DFT results

Task: estimate the DFT (r2SCAN) result for Sr4Rh2Zn3 [C2/m].
Answer: electrons per atom (filled shells, Rh 4d) 9.0, band centre from the Fermi level (filled shells, Rh 4d) -1.96 eV, electrons per atom (filled shells, Zn 3d) 10 and band centre from the Fermi level (filled shells, Zn 3d) -7.15 eV

Q: What does DFT (r2SCAN) give for Hf₂N₂O [P1]?
A: The electrons per atom (filled shells, Hf 5d) is 1.9, the band centre from the valence band top (filled shells, Hf 5d) is -3.52 eV, the electrons per atom (filled shells, O 2p) is 4.9, the band centre from the valence band top (filled shells, O 2p) is -4.44 eV, the electrons per atom (filled shells, N 2p) is 4.2 and the band centre from the valence band top (filled shells, N 2p) is -2.34 eV.

Q: What does DFT (r2SCAN) give for Ba₂Ge₄PdZn₃ [P-4m2]?
A: The electrons per atom (filled shells, Ge 4s) is 1.7, the band centre from the Fermi level (filled shells, Ge 4s) is -8.24 eV, the electrons per atom (filled shells, Ge 4p) is 3.5 and the band centre from the Fermi level (filled shells, Ge 4p) is -2.51 eV.

Q: What does DFT (r2SCAN) give for Ir₄Sc₃Ti [P4/mmm]?
A: The electrons per atom (filled shells, Sc 3d) is 1.9, the band centre from the Fermi level (filled shells, Sc 3d) is -2.93 eV, the electrons per atom (filled shells, Ti 3d) is 2.8, the band centre from the Fermi level (filled shells, Ti 3d) is -3.43 eV, the electrons per atom (filled shells, Ir 5d) is 8.1 and the band centre from the Fermi level (filled shells, Ir 5d) is -3.22 eV.

Q: What does DFT (r2SCAN) give for AlCa₂Ni₃Si₄ [P-4m2]?
A: The electrons per atom (filled shells, Ni 3d) is 8.9, the band centre from the Fermi level (filled shells, Ni 3d) is -2.24 eV, the electrons per atom (filled shells, Al 3p) is 2.4, the band centre from the Fermi level (filled shells, Al 3p) is -4.39 eV, the electrons per atom (filled shells, Si 3p) is 3.3 and the band centre from the Fermi level (filled shells, Si 3p) is -3.34 eV.

Q: What does DFT (r2SCAN) give for C₄Ta₃Ti [Pm-3m]?
A: The electrons per atom (filled shells, Ti 3d) is 2.7, the band centre from the Fermi level (filled shells, Ti 3d) is -3.80 eV, the electrons per atom (filled shells, Ta 5d) is 3.7, the electrons per atom (filled shells, C 2p) is 3.4 and the band centre from the Fermi level (filled shells, C 2p) is -4.65 eV.

Task: estimate the DFT (r2SCAN) result for Dy₂Rh₃Si₅ [C2/c].
Answer: electrons per atom (filled shells, Dy 5d) 2.3, band centre from the Fermi level (filled shells, Dy 5d) -3.13 eV, electrons per atom (filled shells, Rh 4d) 8.4, band centre from the Fermi level (filled shells, Rh 4d) -3.65 eV, electrons per atom (filled shells, Si 3p) 2.7 and band centre from the Fermi level (filled shells, Si 3p) -4.17 eV

Q: What does r²SCAN+rVV10 give for C₆H₂₆As₂Mn₃N₈S₆ [P-1]?
A: The electrons per atom (filled shells, As 4p) is 2.4, the band centre from the valence band top (filled shells, As 4p) is -4.21 eV, the electrons per atom (filled shells, N 2p) is 3.8, the band centre from the valence band top (filled shells, N 2p) is -7.06 eV, the electrons per atom (filled shells, H 1s) is 0.5 and the band centre from the valence band top (filled shells, H 1s) is -7.38 eV.

Task: estimate the DFT (r2SCAN) result for CuIr₂Sn₄ [R-3m].
Answer: electrons per atom (filled shells, Ir 5d) 8.2, band centre from the Fermi level (filled shells, Ir 5d) -2.77 eV, electrons per atom (filled shells, Cu 3d) 9.7, band centre from the Fermi level (filled shells, Cu 3d) -3.19 eV, electrons per atom (filled shells, Sn 5s) 1.4 and band centre from the Fermi level (filled shells, Sn 5s) -7.62 eV

Task: estimate the DFT (r2SCAN) result for BFe₂Ni [Pnma].
Answer: electrons per atom (filled shells, Fe 3d) 6.7, band centre from the Fermi level (filled shells, Fe 3d) -2.88 eV, electrons per atom (filled shells, Ni 3d) 8.8, band centre from the Fermi level (filled shells, Ni 3d) -2.42 eV, electrons per atom (filled shells, B 2p) 2.9 and band centre from the Fermi level (filled shells, B 2p) -4.60 eV

Q: What does r²SCAN+U give for CoCu₆O₈ [Fm-3m]?
A: The electrons per atom (filled shells, Cu 3d) is 9.2, the band centre from the Fermi level (filled shells, Cu 3d) is -4.45 eV, the electrons per atom (filled shells, Co 3d) is 7.2, the band centre from the Fermi level (filled shells, Co 3d) is -2.37 eV, the electrons per atom (filled shells, O 2p) is 5.1 and the band centre from the Fermi level (filled shells, O 2p) is -4.00 eV.

Task: estimate the r²SCAN+rVV10 result for Al₂BaSr₂ [Cmc2₁].
Answer: electrons per atom (filled shells, Ba 5p) 6.0, band centre from the Fermi level (filled shells, Ba 5p) -14.23 eV, electrons per atom (filled shells, Al 3p) 3.0 and band centre from the Fermi level (filled shells, Al 3p) -1.35 eV

Task: estimate the DFT (r2SCAN) result for Ag₃Ga₈Tb₃ [Immm].
Answer: electrons per atom (filled shells, Ga 4p) 2.3 and band centre from the Fermi level (filled shells, Ga 4p) -3.74 eV

Q: What does r²SCAN+rVV10 give for AsLa₄Sb₂Te [P2/m]?
A: The electrons per atom (filled shells, La 5d) is 2.0, the electrons per atom (filled shells, La 4f) is 0.2, the band centre from the Fermi level (filled shells, La 4f) is -1.95 eV, the electrons per atom (filled shells, Sb 5s) is 1.5, the band centre from the Fermi level (filled shells, Sb 5s) is -9.03 eV and the electrons per atom (filled shells, Sb 5p) is 3.7.

Q: What does DFT (r2SCAN) give for AlGa₂Mg₈ [Immm]?
A: The electrons per atom (filled shells, Ga 4s) is 1.7, the band centre from the Fermi level (filled shells, Ga 4s) is -6.54 eV, the electrons per atom (filled shells, Ga 4p) is 3.9, the band centre from the Fermi level (filled shells, Ga 4p) is -2.59 eV, the electrons per atom (filled shells, Al 3p) is 3.8 and the band centre from the Fermi level (filled shells, Al 3p) is -2.54 eV.

Task: estimate the r²SCAN+rVV10 result for CsPa₂S₅ [Immm].
Answer: electrons per atom (filled shells, Cs 5p) 6.0, band centre from the Fermi level (filled shells, Cs 5p) -8.88 eV, electrons per atom (filled shells, Pa 6d) 2.6, electrons per atom (filled shells, Pa 5f) 1.7, band centre from the Fermi level (filled shells, Pa 5f) -2.16 eV and electrons per atom (filled shells, S 3p) 4.4